First-principles data

crystal  space group  functional  remark  heat of formation [eV atom⁻¹]
rhombohedral SnCd4SSe4  R3m  PET-MAD-S 1.6 (machine-learned potential)  -  -0.62
tetragonal MgBa2S2Cl2  I4/mmm  PET-OMat-S+D3(BJ) (machine-learned potential)  -  -2.27
rhombohedral ZnAgMgSr  R3m  r²SCAN  -  -0.20
hexagonal Al3PdLa3Si2  P-62m  LAK  -  -0.68
orthorhombic IrCo3Ti4La2  Amm2  PET-OMat-S (machine-learned potential)  -  -0.38
tetragonal PtZr2H2  I4/mmm  SevenNet-0 (machine-learned potential)  -  -0.73
cubic RhBa2  Fm-3m  r²SCAN  -  -0.19
W4ZnGeC2  P-6m2  TM  -  0.10
monoclinic Lu4Te3S3  Pm  PET-MAD-S 1.6 (machine-learned potential)  -  -1.90
hexagonal ZnHf4GeC2  P-6m2  HSE06  doubtful: it includes the strain energy of another functional's geometry  -0.76
tetragonal NiNbBaAs2  I-4m2  rSCAN  doubtful: it includes the strain energy of another functional's geometry  -0.83
In4SeS3  Pm  SevenNet-0+D3(BJ) (machine-learned potential)  -  -0.57
ScZrRuRh  F-43m  LDA  -  -0.81
SrAgGe3  I4mm  HSE06  doubtful: it includes the strain energy of another functional's geometry  -0.25
LiAgTa2S6  R3  r²SCAN  -  -0.93
LaCuAl2Ga  I4mm  r²SCAN  -  -0.60